First-principles data

Compound, Symmetry, System, Method, Remark, Result
LaCu0.5Pt0.5Ge2, Cmcm, random-alloy phase, r2SCAN, -, enthalpy of mixing 4.9 meV/atom; enthalpic interaction parameter 0.079 eV per shared site; density 8.31 g/cm³; excess volume relative to Vegard's law 0.0 %
CsCl-type GaIr, Pm-3m, "(111) surface, half a plane of Ga termination above Ir", r2SCAN, -, vacuum work function 4.6 eV
NiInGaF6, P312, "(11-22) surface, ending in F over NiInGaF4, from the bulk band edges", r²SCAN+U, -, ionisation energy 6.5 eV
LaCr6S8, R-3, "(11-20) surface, ending in S over CrS", r2SCAN, -, outward relaxation of surface S atoms relative to the slab center 0.06 Å
Ba8O22V7, C2/m, "(001) surface, Ba termination above O", r²SCAN+U, "The ionisation energy lies outside the usual range, so it may be wrong", azimuthally averaged tensile surface stress 0.5 N/m
α-Mg2V2O7, P21/c, "interstitial H, in the growth that favours it most", r²SCAN with HSE06 band edges, -, "formation energy (charge +1, Fermi level at VBM) -2.21 eV; formation energy (charge 0, Fermi level at VBM) 0.64 eV; formation energy (charge -1, Fermi level at VBM) 6.11 eV"
DyNiP, P63/mmc, "(10-10) surface, ending in half a plane of Dy over NiP", r2SCAN, -, outward relaxation of surface Dy atoms relative to the slab center -0.29 Å
La3In5, Cmcm, "neutral In vacancy, site 4c at 0 0.52 0.25, In-rich", r2SCAN, -, defect formation energy (no ionic relaxation) 1.40 eV